DFT results

We ran r2SCAN meta-GGA on a neutral Ag-site vacancy (VAg) (next to 10 Ag and 2 Se) in Ag₅Se [P-62m] (36-atom cell, Ag-rich) (remark: doubtful) and found that its defect formation energy is 0.42 eV.